Within HSE06 hybrid DFT, Ag2Cr3Hf4O24Si3 in C2 is found to have a calculated VBM–CBM gap of 2.21 eV. Within r2SCAN meta-GGA, the (118) surface of As2Be3Se2Si in P-4m2 is found to have a VBM depth below vacuum of 5.70 eV. MgMo2N3 in P63/mmc (spin-orbit: if heavy) was studied in phonons alone in r2SCAN, at 300 K, where its resistivity due to phonon scattering at 300 K, calculated with the r2SCAN functional and any correction for spin-orbit interaction equals 28.34 μΩ·cm and its electron mean free path λ at 300 K (r2SCAN, with any SOC correction) equals 6.8 nm. CoHf2MgNi2Sb3 in Cm was studied in r2SCAN meta-GGA, where its density equals 9.24 g/cm^3, its signed distance to the hull of all other phases (positive above) equals 12 meV/atom and its cohesive energy Ec equals 4.66 eV/atom. Within B3LYP, CaGe3Se4 in R3m is found to have a cell volume per atom of 26.8 Å3/atom. Within AMSET (on HSE06's bands), As3Si in R-3m (wavelength: 850, thickness: 600, diameter: 5, bias: 1.2, gap: HSE06, bands: hse06) is found to have a photodiode electron mobility μn of 1411.2 cm²/Vs and a μh (photodiode) of 87.9 cm²/Vs. AlCaO6SrV in F-43m was studied in r2SCAN meta-GGA, where its density equals 4.71 g/cm^3, its signed distance to the hull of all other phases (positive above) equals 84 meV/atom and its cohesive energy Ec equals 6.02 eV/atom. Within linear response in r2SCAN, Mo3CH2 in Immm is found to have an electron-phonon coupling constant λ of 0.72. Within r2SCAN meta-GGA, Be3MoN4 in P-43m is found to have a dimensionless Fröhlich parameter α (holes) of 0.95, a binding energy of the large hole polaron of 104.9 meV, an effective mass of the large hole polaron of 1.155 m₀, a mode-averaged longitudinal polar-optical phonon energy of 109 meV, a high-frequency dielectric constant ε∞ used in the polaron model of 6.44 and a static dielectric constant ε0 in the Fröhlich polaron model of 14.4. Within r2SCAN meta-GGA, Cd6Nd2S9 in P31m is found to have a density of 4.62 g/cm^3 and a signed distance to the hull of all other phases (positive above) of 40 meV/atom. Within r2SCAN meta-GGA, As6H2Si5 in I-43m (remark: without LO-TO splitting) is found to have an ω_max(Γ) of 2180 cm⁻¹. HoNiSi2Zn in P4/nmm was studied in r2SCAN meta-GGA, where its E_f equals -0.66 eV/atom.